DFT results

hexagonal Al (P6/mmm, no. 191); r2SCAN; density of states N(E) averaged over approximately EF ± 0.2 eV 0.384 states/eV per atom; average Fermi velocity 15.00 10⁵ m/s; single-crystal elastic constant C11 119.2 GPa; single-crystal elastic constant C12 81.90 GPa; single-crystal elastic constant C13 40.36 GPa; single-crystal elastic constant C33 169.6 GPa
SrNiGe2 (Cmcm), -1.2% biaxial strain in the (010) plane; r2SCAN; density of states N(E) averaged over approximately EF ± 0.2 eV 0.473 states/eV per atom; E_strained − E_unstrained 2.144 meV per atom; half-trace of the in-plane stress tensor (compression negative) -1.420 GPa